Calculated properties

| compound | symmetry | system | theory | remark | result |
|---|---|---|---|---|---|
| SbGaSe2S | - | sheet, two layers, parallel, Se over Se | r2SCAN+rVV10 | doubtful | ionization energy 5.38 eV |
| Ni7Si4 | P-6m2 | - | optB88-vdW | doubtful: it includes the strain energy of another functional's geometry | heat of formation -0.39 eV atom⁻¹ |
| ScSbTe3 | - | two-dimensional crystal, 2L, θ = 180°, Te atop Te | PBE+D3(BJ) | doubtful | EA 3.38 eV |
| SnVSe2S2 | P2/m | superlattice, 2/2 stacking | PBE+D3(BJ) | - | Se–neighbour distance averaged over the 3 closest atoms 2.603 angstrom; S–neighbour distance averaged over the 3 closest atoms 2.496 angstrom |
| VTeSe | - | two-dimensional crystal, 2L, θ = 180°, Se atop V | PBE+D3(BJ) | doubtful | WF 4.76 eV |
| ZrS2 | - | sheet, two layers, turned 180°, S over S | DFT-LDA | - | EA 5.69 eV |
| GaAlSc2N4 | P3m1 | superlattice, 1/1 stacking | GGA-PBEsol | - | heat of formation -1.34 eV atom⁻¹ |
| rock-salt MgSe | Fm-3m | - | GGA-PBEsol | - | atomic volume 20.2 Å³ per atom |
| NiPtPd2Si4 | P-1 | 2 + 2 superlattice | MACE-MPA-0 (machine-learned potential) | - | heat of formation -0.57 eV atom⁻¹ |
| ordered AlAs0.5Sb0.5 | R3m | - | r²SCAN | - | theoretical band-gap energy 1.00 eV |
| AlGaAs2 | P3m1 | 1 + 1 superlattice | GGA-PBEsol | - | mh* (harmonic average over directions) 0.162 m_e |
| MoS2 | - | two-dimensional crystal, 2L, θ = 180°, S atop S | LAK | - | EA 4.21 eV |
| InTe | - | two-dimensional crystal, parallel bilayer, Te-on-Te stacking | r2SCAN+D3(BJ) | - | ionization energy 5.44 eV |
| MnFeCo | I4mm | - | r²SCAN | doubtful: it includes the strain energy of another functional's geometry | heat of formation 0.01 eV atom⁻¹ |
| ZrPbO3 | P4mm | - | GGA-PBEsol | - | heat of formation -2.56 eV atom⁻¹ |
| HgGeSe2 | - | two-dimensional crystal, 2L, θ = 180°, Se atop Se | r²SCAN | doubtful: the smearing may have much effect on the result | EA 5.71 eV |
| Bi2Te2Se | - | sheet, two layers, parallel, Te over Se | rSCAN | - | EA 4.57 eV |
| Ga2In4Sb3As3 | Pmn2_1 | superlattice, 2/2 stacking | GGA-PBE | - | atomic volume 30.9 Å³ per atom |
| Ga4P2AsSb | Cm | - | GGA-PBEsol | - | Ga–neighbour distance averaged over the 4 closest atoms 2.455 angstrom |
| Zr2TaTiSi4 | Pm | 1 + 1 superlattice | AM05 | - | mean density of states in a window of roughly ±0.4 eV centred on EF 0.409 states/eV per atom |
| AlGaSbAs | Pc | superlattice, 2/2 stacking | LAK | - | theoretical band-gap energy 0.77 eV |
| Ga2Al2SiCO2 | P3m1 | 1 + 1 superlattice | GGA-PBE | - | atomic volume 14.9 Å³ per atom |
| GaS | - | two-dimensional crystal, parallel-stacked bilayer, S on top of Ga | r2SCAN+D3(BJ) | - | binding energy per unit area between the two layers 0.261 J/m2 |
| RbSnBr3 | Pm-3m | - | DFT-LDA | - | heat of formation -1.42 eV atom⁻¹ |
| MoSe2 | - | sheet, two layers, parallel, Se over a hollow | PBE+D3(BJ) | doubtful | EA 3.88 eV |
| PdCo | R-3m | superlattice, 1/1 stacking | GGA-PBE | - | density 10.27 g cm⁻³; average distance from each atom to its closest neighbor 2.648 angstrom; lattice constant a 2.679 angstrom; lattice constant c 12.90 angstrom; Pd–neighbour distance averaged over the 12 closest atoms 2.664 angstrom; Co–neighbour distance averaged over the 12 closest atoms 2.664 angstrom |
| ordered Al0.5Ga0.5Sb | C222 | - | PET-OMat-S (machine-learned potential) | - | atomic volume 24.0 Å³ per atom |
| WMoSe2S2 | P-6m2 | 2 + 2 superlattice | SevenNet-0+D3(BJ) (machine-learned potential) | - | atomic volume 18.6 Å³ per atom |
| Sn2Mn3V3 | P-6m2 | - | GGA-PBE | - | net magnetization 0.45 μB per atom |
| Ti4Si2PbGe | Pmmm | superlattice, 1/1 stacking | GGA-PBE | doubtful: the cell's symmetry or starting geometry may have kept it from a lower structure | density 6.484 g cm⁻³; average distance from each atom to its closest neighbor 2.712 angstrom; lattice constant a 3.758 angstrom; cell length b 3.908 angstrom; lattice constant c 9.196 angstrom; Ge–neighbour distance averaged over the 12 closest atoms 2.830 angstrom |
| SnZrS3Te | P2 | superlattice, 2/2 stacking | GGA-PBE | - | atomic volume 34.0 Å³ per atom |
| FeCoPt3PdNi2 | Pmm2 | 1 + 1 superlattice | GGA-PBE | - | net magnetization 1.00 μB per atom |